First-principles data

| formula | system | method | remark | adsorption energy E_ads (negative = exothermic) [eV] |
|---|---|---|---|---|
| CF4 on hydroxylated α-quartz SiO2(0001) with 9.7 geminal (Q2) silanols per nm² | coverage 0.70 per nm², intact | ωB97M-V//r²SCAN+rVV10 | the same calculation in r2SCAN+rVV10 missed its lab check | -0.21 |